Computed values

MgCd2ZnTeS3 in Cm
functional: HSE06
enthalpy of mixing ΔH_mix from the P-42m end members MgCd2ZnTe4 and MgCd2ZnS4: 38.97 meV per atom